| Formula | Symmetry | Case | Theory | Remark | Result |
|---|---|---|---|---|---|
| gas-phase dissociative electron attachment e⁻ + Hf(OEt)4 → Hf(OEt)3⁻ + OEt | - | - | ωB97M-V//ωB97X-D3(BJ) | not checked against measurements; a structure keeps a stray imaginary mode | 0 K thermochemical threshold energy 4.75 eV |
| polar o-ZrO<sub>2</sub> co-doped with cation-site Nb (6.25%) and anion-site N (3.12%) | - | stress-free, one quasi-random Zr30Nb2O62N2 cell, single domain, axis 1 the long one and 3 along the polarization as counted from fluorite | r2SCAN | not checked against measurements | C<sub>44</sub> 85 GPa; C<sub>55</sub> 80 GPa; C<sub>66</sub> 116 GPa |
| [Ni(NO<sub>3</sub>)(H<sub>2</sub>O)<sub>5</sub>]⁺ cation in water | - | octahedral, triplet, ligand bound by 1 O; ligand, in any protonation state: nitrate | B3LYP-D4/C-PCM with no outer waters | - | highest harmonic vibrational frequency 3823 cm^-1 |
| Al2Ti | Cmmm | interstitial Cl, with the a axis shorter than b | r²SCAN + defect scattering theory | not checked against measurements; a host atom left its site as it relaxed | isotropic average of the dilute-limit defect resistivity per at.% 35.8 μΩ cm per at.%; specific residual resistivity along the a axis (dilute limit) 31.2 μΩ cm per at.%; dilute-limit defect resistivity per at.% for current along b 35.1 μΩ cm per at.%; Δρ<sub>0</sub>,c per at.% in the dilute limit 41.2 μΩ cm per at.% |
| hydroxylated α-quartz SiO<sub>2</sub>(0001) with 9.7 geminal silanols per nm² | - | etch step (*O)2Si(OH)2 + SF4(g) → (*O)2SiF(OH) + SF3(OH)(g) (SF4 replacing OH), 1.44 nm² cell | RPBE//r²SCAN+rVV10 | not checked against measurements | E<sub>ads</sub> before reaction (negative = bound) 0.13 eV; net reaction energy including product desorption, relative to the separated reactants -0.41 eV; E<sub>rxn</sub> at the best site found, isolated reactants to isolated products -0.46 eV; energy of the adsorbed product state with respect to the separated reactants 0.11 eV; desorption energy of the volatile product -0.52 eV |
| zinc blende AlN doped with 33.3% Ga on the cation sites | - | stress-free, one quasi-random Al32Ga16N48 cell | HSE06 on r²SCAN+rVV10 geometries | this method missed its lab check | calculated VBM–CBM gap (counting any defect levels) 4.51 eV |
| interstitially incorporated Ru in amorphous Si<sub>4</sub>O<sub>5</sub>N<sub>2</sub> | - | charge 0, mean over cells' lowest sites | r2SCAN | this method missed its lab check; a learned potential made the glass | shortest Ru–X distance (X = any atom) 1.98 Å |
| SiBrCl<sub>3</sub>_ads → SiBrCl<sub>2</sub>_ads + Cl_ads on silicon-terminated tetragonal WSi<sub>2</sub>(112) | - | - | RPBE//rev-vdW-DF2 | a lower path, on which other bonds change too, may exist; the reactant is unbound in this method, so this means little | E<sub>a</sub> from the adsorbed reactant 0.85 eV |
| Sc-doped wurtzite GaN with Sc on 33.3% of cation sites | - | stress-free, one quasi-random Ga32Sc16N48 cell | r2SCAN | the same calculation in r2SCAN+rVV10 missed its lab check | ε<sub>∞</sub> perpendicular to c 5.73; high-frequency relative permittivity ε<sub>∞</sub> along c 5.91 |
| P substituting for Al at the Σ5 (310)[001] symmetric tilt grain boundary in CsCl-type IrAl | - | most stable site, one solute atom per 0.85 nm² | r2SCAN | - | shortest P–Ir interatomic distance involving the solute 2.37 Å; shortest P–Al interatomic distance involving the solute 2.40 Å; Bader charge on the P solute atom -0.35 e; volume of the Voronoi polyhedron around the P solute 14.5 Å^3 |
| aqueous oxidation of the Si-P bond of SiH2(OH)-PH2 (a cluster model of phosphorus-doped silicon) by peracetic acid | - | 3 further explicit waters, etchant at 1 mol/L, an alternative to the lowest path found, multistep oxidation | PBE0-D3(BJ)/SMD//B3LYP-D4 | this method missed its lab check | Gibbs free energy barrier at 25 °C (largest rise from the reactants or any preceding minimum) 74.6 kJ mol⁻¹ |
| Zn-doped wurtzite BeO with Zn on 50% of cation sites | - | stress-free, one quasi-random Be24Zn24O48 cell | HSE06 | not checked against measurements | longitudinal sound velocity v<sub>33</sub>^D 7.94 km/s |